Within DFT-HSE06, CoCu3Sn6 (P21/c) is found to have a N(E) within ~0.4 eV of EF of 0.358 states/eV per atom. Within MACE-MPA-0 (machine-learned potential), BaCaAu2As2 (P-3m1) is found to have a formation energy of -0.9 eV/atom. Lu_Sc in ScHCl (R-3m) (on 1 of 8 sublattice sites) was studied in rVV10, where its energy of substitution equals 0.1 eV. Within HISS+SOC, TiPtAu (I4mm) is found to have a N(E) within ~0.2 eV of EF of 0.277 states/eV per atom and a mean magnitude of the group velocity on the Fermi surface of 5.908 10⁵ m/s. Fe substituting for Ga (next to 4 N) in Ga5AlN4P2 (R3) (1 in 10) was studied in PET-OMat-S (machine-learned potential), where its energy of substitution equals 1.7 eV. A (110)-oriented surface of MgRh2Al (P4/mmm) (4.2 Å thick layer) was studied in DFT-PBEsol, where its theoretical Eg equals 0.0 eV. Ti substituting for In (11-fold site) in Pd2In3 (P-3m1) (16.7% Ti) was studied in DFT-HSE06, where its N(E) within ~0.4 eV of EF equals 0.299 states/eV per atom. Within DFT-PBEsol, ScPtIn2 (Cmcm) (remark: without LO-TO splitting) is found to have a highest Γ-point phonon frequency of 193 1/cm. Ga_Ge (next to 5 Ge, 1 Ta and 4 Ti) in Ti2TaGe6 (C222) (on 1 of 24 sublattice sites) was studied in optB88-vdW, where its N(E) within ~0.4 eV of EF equals 0.389 states/eV per atom. La substituting for Ba in BaPdNiZn (R3m) (1 in 8) was studied in N12, where its N(E) within ~0.4 eV of EF equals 0.506 states/eV per atom. Mg_Sr in cubic perovskite SrFeO3 (on 1 of 7 sublattice sites) was studied in DFT-PBEsol, where its N(E) within ~0.4 eV of EF equals 0.258 states/eV per atom, its near-EF spin polarization equals -33.30 %, its total magnetic moment per cell equals 23.22 Bohr magnetons and its largest local spin magnetic moment μ_spin equals 2.641 Bohr magnetons. Within optB88-vdW, a (110)-oriented surface of Cs2AgIrCl6 (Fm-3m) (14.2 Å thick layer) (remark: doubtful: it includes the strain energy of another functional's geometry) is found to have a γ_surf of 0.4 J m⁻². Within DFT-PBEsol, ZnAlGaSiAs4 (I-4) is found to have a B0 of 73 GPa. A neutral Sb-on-As antisite (site 3 of 4) in Ga4BAs4Sb (R3m) (40-atom cell) was studied in DFT-HSE06, where its theoretical energy separation between the highest filled and lowest empty states equals 0.000 eV. Within r2SCAN+D4, neutral Sr_Au in Sr2Au (I4/mcm) (24-atom host supercell, Au-rich regime) is found to have a defect formation enthalpy ΔHf of 3.7 eV. The (100) surface of InGa3Al2P6 (C2) (17.6 Å film) was studied in WC (remark: doubtful: it includes the strain energy of another functional's geometry), where its γ_surf equals 0.9 J m⁻². Within DFT-PBEsol, a (11-20)-oriented surface of Li4CaSb2 (R-3m) (9.3 Å thick layer) is found to have an E_vac − E_CBM of 2.9 eV. Within DFT-r2SCAN, a (110)-oriented film of CaPtZn3 (thickness ≈ 10 Å, indexed as {112} in the underlying tetragonal cell) is found to have a work function of 4.0 eV. Within DFT-r2SCAN, Zr5Ta3Rh (Imm2) is found to have a mean nearest-neighbour (NN) distance of tantalum for a coordination number of 14 of 3.143 angstrom. Within PET-OMAD-S (machine-learned potential), Sc2Pt4SiGe (Amm2) is found to have a transverse sound velocity vt of the polycrystalline aggregate of 2.393 km s⁻¹ and a θD from the mean sound velocity of 316.9 K. Neutral Vac_Ge in Zr3GeN2 (P63/mmc) (36-atom cell, μi = μi(pure element)) was studied in DFT-r2SCAN (remark: doubtful), where its defect formation enthalpy ΔHf equals 2.3 eV. Co_Hf in tetragonal HfO2 (dopant: Co, 25%) was studied in HISS, where its theoretical energy separation between the highest filled and lowest empty states equals 3.015 eV, its total magnetic moment per cell equals 5 Bohr magnetons and its largest local spin magnetic moment μ_spin equals 3.344 Bohr magnetons. A neutral P interstitial in La4SbP2Se (P2/m) (32-atom cell) was studied in DFT-PBEsol, where its N(E) within ~0.4 eV of EF equals 0.346 states/eV per atom. Ni_Cu in HfPt6Cu (P4/mmm) (on 1 of 4 sublattice sites) was studied in HSE03 (remark: doubtful), where its total magnetic moment per cell equals 2.366 Bohr magnetons. WCo2Ni (I-4m2) was studied in DFT (LDA), where its net magnetization equals 0.2 μ_B/atom. A (100)-oriented surface of FeCo5Ni2 (I4/mmm) (3.5 Å thick layer) was studied in DFT-HSE06, where its largest local spin magnetic moment μ_spin equals 3.462 Bohr magnetons. Within DFT-PBEsol, a (010)-oriented surface of WIrO4 (Cmmm) (13.4 Å thick layer) is found to have a theoretical Eg of 0.0 eV. A (100)-oriented surface of V7Si (I4/mmm) (10.5 Å thick layer) was studied in DFT-HSE06 (remark: doubtful: it includes the strain energy of another functional's geometry), where its γ_surf equals 2.7 J m⁻². Co_Cr in SrCrNiP2 (I-4m2) (on 1 of 5 sublattice sites) was studied in DFT-r2SCAN, where its N(E) within ~0.4 eV of EF equals 0.522 states/eV per atom. Within SCAN+rVV10, Sr_Rb in RbTe (Pbam) (on 1 of 16 sublattice sites) (remark: doubtful: it includes the strain energy of another functional's geometry) is found to have an energy of substitution of -0.3 eV. Within WC, Sr2SnO4 (P42/ncm) (remark: doubtful: it includes the strain energy of another functional's geometry) is found to have a formation energy of -2.6 eV/atom. Within MACE-MPA-0 (machine-learned potential), a neutral Y vacancy in YSc4 (I4/mmm) (25-atom cell, Y-rich) is found to have a defect formation enthalpy ΔHf of 1.3 eV.